Simulation summary

At the transition-state theory on r²SCAN+rVV10 level, the reaction OH* + MeSH → SMe* + H2O (MeSH = methanethiol) on a-HfO2 slab with 6.7 surface OH per nm² (lateral cell area 1.19 nm², under 10 Pa of gas) (remark: not checked against measurements; one patch of a glass that a learned potential made; the product isn't quite the equation's; with estimated vibrations) shows a Arrhenius activation energy of desorption of the gaseous product (250 °C) of 0.54 eV, a log10 of the prefactor of desorption of the gaseous product in s⁻¹ (250 °C) of 17.0 and a log10 of the rate constant of desorption of the gaseous product in s⁻¹ (250 °C) of 11.8.